{"formula": "rhombohedral Al7Ag2LaCa2", "sg": "R-3m", "xc": "optB88-vdW", "remark": "doubtful: it includes the strain energy of another functional's geometry", "ΔH_mix relative to Ca3Ag2Al7 (R-3m) and La3Ag2Al7 (R-3m) [meV atom⁻¹]": -2.502}
{"formula": "rhombohedral Al7Ag2La2Ca", "sg": "R3m", "xc": "r²SCAN-L", "remark": "doubtful: it includes the strain energy of another functional's geometry", "ΔH_mix relative to Ca3Ag2Al7 (R-3m) and La3Ag2Al7 (R-3m) [meV atom⁻¹]": 3.479}